Computed values

Formula; System; Theory; Remark; Electron affinity χ referenced to the bulk CBM on the side with the higher vacuum level [eV]; EA (bulk band edge, lower-vacuum-level surface) [eV]
a free-standing (010) film of 6 cation layers cut from polar orthorhombic (Pca21) Hf0.5Zr0.5O2; polar axis c, Hf and Zr in alternate planes, with 2 × (O added as a peroxide) on each face per 27 Å² cell; one-shot HSE06 on r²SCAN+rVV10 orbitals and geometries; "not checked against measurements; the k-mesh can miss a band edge"; 4.32; 3.15